Computed values

HSE gives SbCl3 in P63 a calculated band gap of 4.2 eV.

optB88-vdW gives rubidium cadmium hafnium selenide (Rb2CdHfSe4) in P-6m2 (biaxial ε_∥ = -0.75%, (0001) plane) a calculated band gap of 0.0 eV.

SCAN predicts that La2Ti2O5Te in P4/mmm has a calculated band gap of 0.0 eV.

GGA-PBEsol gives cesium thallium fluoride (CsTlF2) in P4/mmm (cell parameters taken from CsKF2) a calculated band gap of 2.9 eV.

HSE gives a freestanding sheet of CaSnSe2Te a calculated band gap of 0.0 eV.

HSE03 predicts that 1T-PtSe2 has a calculated band gap of 0.0 eV. Experimentally, PtSe2 (1T, P-3m1) has a band gap of 0.62 eV (film, bilayer, scanning tunneling spectroscopy).

PBE0@PBE predicts that CsKMgS2 in P-4m2 has a calculated band gap of 3.8 eV.

GGA-PBEsol gives Ti6GaSb in P-6m2 (at 10 GPa) a calculated band gap of 0.0 eV.

rSCAN gives zinc-blende BeSe (-2.4% strain applied along the [111] axis) a calculated band gap of 2.9 eV. In experiments on unstrained BeSe (F-43m), the band gap is 4.2 eV.

vdW-DF predicts that intermetallic MnPtNi2 in R-3m (remark: not the ground state) has a calculated band gap of 0.0 eV.

r²SCAN predicts that scandium iron germanide (ScFeGe) in P-62m (non-spin-polarized) has a calculated band gap of 0.0 eV.

PBE0@PBE predicts that magnesium cadmium telluride (MgCd3Te4) in P3m1 has a calculated band gap of 2.3 eV.